Computed values

[r2SCAN on HSE06 geometries] diamond cubic silicon, (O_i + S_Si) complex, charge +1, spin 1/2, about C1 symmetry, nucleus: Si with 4 Si at 2.35 to 2.36 Å, 5.78 Å from the atom with the most spin (remark: the isotropic part lacks core polarization): isotropic ²⁹Si hyperfine parameter A_iso = -27.9 MHz, anisotropic HF interaction constant b for ²⁹Si (defined by A∥ = a + 2b) = -1.85 MHz
[HSE06] beta-silicon nitride, (H_i + Si_N) complex, charge +1, spin 1/2, on the N site with 3 Si at a mean 1.74 Å, about Cs symmetry, nucleus: Si with 4 N at 1.70 to 1.83 Å, 4.62 Å from the atom with the most spin (remark: this charge is never the stable one; the isotropic part lacks core polarization): isotropic ²⁹Si hyperfine parameter A_iso = -20.7 MHz, anisotropic HF interaction constant b for ²⁹Si (defined by A∥ = a + 2b) = -1.67 MHz
[HSE06] 4H-SiC (P63mc), Cl on C's site, 4H polytype, charge +2, spin 1/2, on the hexagonal site of C, about Cs symmetry, nucleus: Si with 4 C at 1.88 to 1.90 Å and 1 Si at 2.62 Å, 2.62 Å from the atom with the most spin, mean of 2 alike (remark: the isotropic part lacks core polarization): isotropic ²⁹Si hyperfine parameter A_iso = -25.2 MHz, anisotropic HF interaction constant b for ²⁹Si (defined by A∥ = a + 2b) = -1.04 MHz
[PBEsol on HSE06 geometries] alpha-quartz silicon dioxide (P3221), Sc_Si, charge +1, spin 1, about C1 symmetry, nucleus: Si with 4 O at 1.61 to 1.66 Å, 1.66 Å from the atom with the most spin (remark: a lower, rearranged state exists; the isotropic part lacks core polarization): isotropic ²⁹Si hyperfine parameter A_iso = 21.7 MHz, anisotropic HF interaction constant b for ²⁹Si (defined by A∥ = a + 2b) = 0.59 MHz